Relaxed structures from a DFT study of Ru(C2H4)F4 adsorbed on Al/Ru-terminated RuAl(110)

They can include metastable forms and reference structures, such as a clean host or a free molecule. Learned potentials proposed many of the starting structures, and made any amorphous part.

A slab (Al32C2F4H4Ru33), relaxed in rev-vdW-DF2 with the first 32 atoms held:
75
Lattice="10.3674 0 0 -3.4558 9.7744 0 0 0 25" pbc="T T F"
Ru 0.864 1.222 6
Al 3.456 1.222 6
Ru 6.048 1.222 6
Al 8.639 1.222 6
Al 0 3.665 6
Ru 2.592 3.665 6
Al 5.184 3.665 6
Ru 7.776 3.665 6
Ru -0.864 6.109 6
Al 1.728 6.109 6
Ru 4.32 6.109 6
Al 6.912 6.109 6
Al -1.728 8.553 6
Ru 0.864 8.553 6
Al 3.456 8.553 6
Ru 6.048 8.553 6
Al 0 0 8.116
Ru 2.592 0 8.116
Al 5.184 0 8.116
Ru 7.776 0 8.116
Ru -0.864 2.444 8.116
Al 1.728 2.444 8.116
Ru 4.32 2.444 8.116
Al 6.912 2.444 8.116
Al -1.728 4.887 8.116
Ru 0.864 4.887 8.116
Al 3.456 4.887 8.116
Ru 6.048 4.887 8.116
Ru -2.592 7.331 8.116
Al 0 7.331 8.116
Ru 2.592 7.331 8.116
Al 5.184 7.331 8.116
Ru 0.864 1.224 10.2
Al 3.456 1.222 10.222
Ru 6.047 1.22 10.2
Al 8.639 1.222 10.197
Al -0.007 3.671 10.186
Ru 2.59 3.664 10.2
Al 5.183 3.664 10.189
Al 1.728 6.109 10.197
Al 6.912 6.109 10.245
Al 3.463 8.547 10.186
Al -1.727 8.554 10.189
Ru 0.866 8.553 10.2
Ru 7.767 3.693 10.251
Ru -0.892 6.108 10.251
Ru 4.348 6.11 10.251
Ru 6.056 8.525 10.251
Al 5.132 0.036 12.34
Ru 7.72 0.006 12.268
Al 10.322 0.027 12.311
Ru -0.809 2.438 12.268
Al 1.78 2.407 12.34
Al 6.957 2.416 12.311
Ru 4.347 2.482 12.274
Ru 0.889 4.838 12.267
Al 3.416 4.921 12.311
Al 0.04 7.297 12.311
Ru 2.567 7.38 12.267
Ru -0.891 9.736 12.274
Ru 6.009 4.831 12.42
Ru -2.553 7.387 12.42
Al -1.704 4.871 12.479
Al 5.16 7.347 12.479
F 8.628 4.896 14.311
F 5.194 7.322 14.311
Ru 6.911 6.109 14.506
F 5.761 4.461 14.552
F -2.306 7.756 14.55
C 7.483 5.715 16.62
C 6.341 6.504 16.619
H 7.417 4.633 16.736
H 5.351 6.062 16.736
H -1.893 6.158 16.731
H 6.407 7.587 16.732

A slab (Al32C2F4H4Ru33), relaxed in rev-vdW-DF2 with the first 32 atoms held:
75
Lattice="10.3674 0 0 -3.4558 9.7744 0 0 0 25" pbc="T T F"
Ru 0.864 1.222 6
Al 3.456 1.222 6
Ru 6.048 1.222 6
Al 8.639 1.222 6
Al 0 3.665 6
Ru 2.592 3.665 6
Al 5.184 3.665 6
Ru 7.776 3.665 6
Ru -0.864 6.109 6
Al 1.728 6.109 6
Ru 4.32 6.109 6
Al 6.912 6.109 6
Al -1.728 8.553 6
Ru 0.864 8.553 6
Al 3.456 8.553 6
Ru 6.048 8.553 6
Al 0 0 8.116
Ru 2.592 0 8.116
Al 5.184 0 8.116
Ru 7.776 0 8.116
Ru -0.864 2.444 8.116
Al 1.728 2.444 8.116
Ru 4.32 2.444 8.116
Al 6.912 2.444 8.116
Al -1.728 4.887 8.116
Ru 0.864 4.887 8.116
Al 3.456 4.887 8.116
Ru 6.048 4.887 8.116
Ru -2.592 7.331 8.116
Al 0 7.331 8.116
Ru 2.592 7.331 8.116
Al 5.184 7.331 8.116
Al 8.703 1.31 10.097
Al 3.392 8.464 10.097
Ru 0.873 1.204 10.235
Al 3.459 1.227 10.186
Al 0.008 3.676 10.201
Ru 2.589 3.668 10.204
Al 5.18 3.661 10.187
Ru 7.756 3.668 10.236
Ru -0.861 6.107 10.204
Al 1.72 6.098 10.201
Ru 4.339 6.106 10.236
Al 6.915 6.113 10.186
Al -1.732 8.548 10.186
Ru 0.855 8.57 10.235
Ru 6.076 1.204 10.415
Ru 6.019 8.57 10.415
Ru 7.775 0 11.971
Ru -0.862 2.454 12.233
Ru 2.589 7.321 12.233
Ru 2.592 0 12.267
Al 1.73 2.453 12.339
Ru 4.303 2.455 12.268
Al -1.721 4.895 12.341
Ru 0.864 4.887 12.303
Al 3.449 4.88 12.341
Ru 6.048 4.887 12.269
Ru -2.575 7.32 12.268
Al -0.003 7.322 12.339
Al 0.063 0.025 12.595
Al 6.911 2.51 12.609
Al 5.184 7.265 12.609
Al 1.664 9.75 12.596
F 9.898 0.22 14.325
F 7.249 2.066 14.345
F 4.845 7.709 14.344
F 2.196 9.556 14.326
Ru 7.774 0 14.426
C 8.205 0.542 16.585
C 3.89 9.232 16.585
H 9.281 0.408 16.704
H 7.829 1.559 16.706
H 4.267 8.214 16.704
H 2.814 9.366 16.705

A slab (Al32C2F4H4Ru33), relaxed in rev-vdW-DF2 with the first 32 atoms held:
75
Lattice="10.3674 0 0 -3.4558 9.7744 0 0 0 25" pbc="T T F"
Ru 0.864 1.222 6
Al 3.456 1.222 6
Ru 6.048 1.222 6
Al 8.639 1.222 6
Al 0 3.665 6
Ru 2.592 3.665 6
Al 5.184 3.665 6
Ru 7.776 3.665 6
Ru -0.864 6.109 6
Al 1.728 6.109 6
Ru 4.32 6.109 6
Al 6.912 6.109 6
Al -1.728 8.553 6
Ru 0.864 8.553 6
Al 3.456 8.553 6
Ru 6.048 8.553 6
Al 0 0 8.116
Ru 2.592 0 8.116
Al 5.184 0 8.116
Ru 7.776 0 8.116
Ru -0.864 2.444 8.116
Al 1.728 2.444 8.116
Ru 4.32 2.444 8.116
Al 6.912 2.444 8.116
Al -1.728 4.887 8.116
Ru 0.864 4.887 8.116
Al 3.456 4.887 8.116
Ru 6.048 4.887 8.116
Ru -2.592 7.331 8.116
Al 0 7.331 8.116
Ru 2.592 7.331 8.116
Al 5.184 7.331 8.116
Al 8.702 1.311 10.097
Al 3.393 8.464 10.097
Ru 0.873 1.204 10.236
Al 3.459 1.227 10.186
Al 0.008 3.676 10.201
Ru 2.589 3.667 10.204
Al 5.18 3.66 10.186
Ru 7.756 3.668 10.235
Ru -0.861 6.107 10.204
Al 1.72 6.098 10.201
Ru 4.339 6.106 10.235
Al 6.915 6.114 10.186
Al -1.731 8.548 10.186
Ru 0.855 8.57 10.236
Ru 6.074 1.202 10.415
Ru 6.02 8.573 10.415
Ru 7.776 0 11.971
Ru -0.857 2.45 12.233
Ru 2.585 7.323 12.233
Ru 2.592 0.001 12.268
Al 1.731 2.453 12.341
Ru 4.303 2.455 12.269
Al -1.72 4.893 12.34
Ru 0.864 4.888 12.303
Al 3.448 4.881 12.34
Ru 6.048 4.888 12.267
Ru -2.576 7.319 12.268
Al -0.004 7.322 12.341
Al 0.063 0.022 12.606
Al 6.912 2.511 12.599
Al 5.182 7.263 12.6
Al 1.665 9.752 12.604
F 9.899 0.202 14.34
F 7.267 2.072 14.33
F 4.83 7.703 14.332
F 2.197 9.574 14.337
Ru 7.776 0 14.426
C 8.16 0.573 16.586
C 3.93 9.202 16.585
H 9.243 0.522 16.708
H 7.707 1.56 16.705
H 4.382 8.216 16.705
H 2.846 9.254 16.703

A slab (Al32C2F4H4Ru33), relaxed in rev-vdW-DF2 with the first 32 atoms held:
75
Lattice="10.3674 0 0 -3.4558 9.7744 0 0 0 25" pbc="T T F"
Ru 0.864 1.222 6
Al 3.456 1.222 6
Ru 6.048 1.222 6
Al 8.639 1.222 6
Al 0 3.665 6
Ru 2.592 3.665 6
Al 5.184 3.665 6
Ru 7.776 3.665 6
Ru -0.864 6.109 6
Al 1.728 6.109 6
Ru 4.32 6.109 6
Al 6.912 6.109 6
Al -1.728 8.553 6
Ru 0.864 8.553 6
Al 3.456 8.553 6
Ru 6.048 8.553 6
Al 0 0 8.116
Ru 2.592 0 8.116
Al 5.184 0 8.116
Ru 7.776 0 8.116
Ru -0.864 2.444 8.116
Al 1.728 2.444 8.116
Ru 4.32 2.444 8.116
Al 6.912 2.444 8.116
Al -1.728 4.887 8.116
Ru 0.864 4.887 8.116
Al 3.456 4.887 8.116
Ru 6.048 4.887 8.116
Ru -2.592 7.331 8.116
Al 0 7.331 8.116
Ru 2.592 7.331 8.116
Al 5.184 7.331 8.116
Al 3.481 8.593 10.083
Ru 0.865 1.207 10.206
Al 3.455 1.219 10.169
Ru 6.035 1.221 10.248
Al 8.641 1.227 10.201
Al -0.009 3.643 10.2
Al 5.175 3.672 10.182
Ru 7.772 3.663 10.199
Al 1.726 6.104 10.232
Al 6.917 6.106 10.202
Al -1.729 8.521 10.177
Ru 6.05 8.552 10.204
Ru 2.582 3.688 10.266
Ru -0.832 6.092 10.252
Ru 4.292 6.116 10.287
Ru 0.886 8.533 10.349
Ru 2.486 0.038 12.218
Ru 4.245 2.468 12.232
Ru 4.294 9.65 12.245
Al 1.672 2.441 12.341
Al 6.936 2.389 12.327
Ru 9.462 2.413 12.29
Ru 6.09 4.805 12.271
Al 8.614 4.886 12.348
Al 5.308 7.246 12.341
Ru -2.584 7.347 12.282
Ru 2.746 7.519 12.271
Ru 0.813 4.833 12.366
Al 6.843 9.767 12.365
Al 5.115 0.073 12.453
Al 3.491 4.858 12.508
Al -0.061 7.35 12.489
F 5.179 0.829 14.033
Ru 1.926 6.395 14.213
F 3.53 5.099 14.334
F 0.184 7.524 14.295
F 0.652 4.702 14.487
H 4.071 7.638 15.424
H 2.647 8.815 15.354
C 2.991 7.79 15.509
C 2.223 6.894 16.286
H 1.261 7.209 16.698
H 2.694 6.035 16.77

A slab (Al32C2F4H4Ru33), relaxed in rev-vdW-DF2 with the first 32 atoms held:
75
Lattice="10.3674 0 0 -3.4558 9.7744 0 0 0 25" pbc="T T F"
Ru 0.864 1.222 6
Al 3.456 1.222 6
Ru 6.048 1.222 6
Al 8.639 1.222 6
Al 0 3.665 6
Ru 2.592 3.665 6
Al 5.184 3.665 6
Ru 7.776 3.665 6
Ru -0.864 6.109 6
Al 1.728 6.109 6
Ru 4.32 6.109 6
Al 6.912 6.109 6
Al -1.728 8.553 6
Ru 0.864 8.553 6
Al 3.456 8.553 6
Ru 6.048 8.553 6
Al 0 0 8.116
Ru 2.592 0 8.116
Al 5.184 0 8.116
Ru 7.776 0 8.116
Ru -0.864 2.444 8.116
Al 1.728 2.444 8.116
Ru 4.32 2.444 8.116
Al 6.912 2.444 8.116
Al -1.728 4.887 8.116
Ru 0.864 4.887 8.116
Al 3.456 4.887 8.116
Ru 6.048 4.887 8.116
Ru -2.592 7.331 8.116
Al 0 7.331 8.116
Ru 2.592 7.331 8.116
Al 5.184 7.331 8.116
Ru 0.858 1.212 10.191
Al 3.464 1.237 10.2
Ru 6.046 1.208 10.239
Al 8.64 1.233 10.199
Al 5.187 3.646 10.217
Al 0.005 3.665 10.203
Ru 2.601 3.669 10.189
Ru 7.782 3.676 10.245
Ru -0.897 6.096 10.233
Al 1.7 6.089 10.177
Ru 4.305 6.117 10.24
Al 6.908 6.127 10.241
Al -1.727 8.545 10.232
Ru 6.057 8.544 10.211
Al 3.465 8.568 10.182
Ru 0.873 8.59 10.267
Al 1.719 2.44 12.219
Ru 2.751 7.202 12.211
Al 0.1 7.256 12.199
Ru 7.76 0.014 12.267
Al 10.315 0.064 12.277
Ru -0.842 2.449 12.289
Ru 0.905 4.833 12.299
Ru 5.972 4.9 12.289
Ru 2.543 0.077 12.389
Ru 4.348 2.319 12.367
Al 6.882 2.46 12.364
Al 3.443 4.739 12.371
Al 8.476 4.996 12.378
Al 5.283 7.372 12.366
Ru -2.494 7.448 12.511
Al 1.765 9.64 12.525
F -0.98 4.396 13.783
C 2.781 1.563 14.043
F 1.395 8.837 14.15
H 3.811 2.022 14.275
H 2.042 2.35 14.312
Ru -0.728 8.162 14.338
F -2.609 7.648 14.693
C 2.493 0.379 14.918
H 1.482 0.432 15.345
F 0.082 6.848 15.46
H 3.253 0.235 15.714
